First-principles data

a-InGaZnO4 at a low density of 4.75 g/cm³, Zn atom (bonded to 4 O; 3.91 Å from the defect) at an O vacancy (charge 0; the missing O was bonded to 2 In, 1 Ga and 1 Zn; nearest metals Ga at 2.0 Å, Zn at 2.5 Å, In at 2.6 Å, In at 2.9 Å and Zn at 3.3 Å) by HSE06 on r²SCAN geometries (remark: such values missed their lab check; a learned potential made the glass) → quadrupole coupling C_Q of ⁶⁷Zn 23.2 MHz